When Mg$_2$AgGaS$_4$ in Fmm2 is calculated with r²SCAN, the theoretical electronic band gap is 2.6 eV.
We ran HSE on Al3NP2 in Imm2 and found that its theoretical largest gap near E$_F$ is 1.074 eV and its theoretical electronic gap between occupied and empty levels is 1.074 eV.